amorphous SiO2 with 4.1 OH per nm², HfCl4 adsorbed on a full inhibitor layer of butanoic acid (bound by nPrCOOH + OH* → C4H7O2* + H2O; 3.4 per nm²), 1.45 nm² cell; transition-state theory on optB88-vdW//r2SCAN+rVV10 (remark: not checked against measurements; one patch of a glass that a learned potential made; the slab has a lower form; with estimated vibrations); Arrhenius activation energy of molecular desorption (250 °C): 1.67 eV; log10 of the rate constant of molecular desorption in s⁻¹ (150 °C): -1.9; log10 of the rate constant of molecular desorption in s⁻¹ (250 °C): 1.9; log10 of the rate constant of molecular desorption in s⁻¹ (350 °C): 4.5